{"compound": "Al4O7Sr", "space_group": "#62", "method": "r2SCAN meta-GGA", "shear modulus μ [GPa]": 36, "E-modulus [GPa]": 80}
{"compound": "AlC3La3", "space_group": "#51", "method": "r2SCAN meta-GGA", "shear modulus μ [GPa]": 33, "E-modulus [GPa]": 85}
{"compound": "PPdTm", "space_group": "#62", "method": "r2SCAN+rVV10", "shear modulus μ [GPa]": 73, "E-modulus [GPa]": 185}
{"compound": "Cs2Cu2Se4Zr", "space_group": "#21", "method": "r2SCAN+rVV10", "shear modulus μ [GPa]": 20, "E-modulus [GPa]": 50}